## substrate-free HfO$_2$ film 6 cation layers thick, cut parallel to the ($\bar{1}$11) plane of the monoclinic P21/c crystal, bare, doped with 1 Al for Hf and 1 F for O per 44 Å² cell, dopants in the outermost cation layer
one-shot HSE06 on r2SCAN+rVV10 orbitals and geometries results
remark: the same calculation in r2SCAN+rVV10 missed its lab check
dopant segregation energy referenced to the central layers of the film (negative values favour segregation): -1.116 eV per Al

## isolated slab with 6 metal-atom layers built from bulk ferroelectric Pca21 ZrO$_2$ in the (001) orientation, polar axis ∥ c, per 1×2 cell of 53 Å²: 2 OH⁻ on the positive face, 2 H⁺ on the negative face, 2 Al-for-Zr substitutions, 1 O vacancy, with Al in the surface cation layer at the positive end of the polarization
PBEsol on r2SCAN+rVV10 geometries results
remark: the same calculation in r2SCAN+rVV10 missed its lab check; includes a lasting rearrangement of the host; the doped film is only metastable with the dopants in the middle
dopant segregation energy referenced to the central layers of the film (negative values favour segregation): -0.556 eV per Al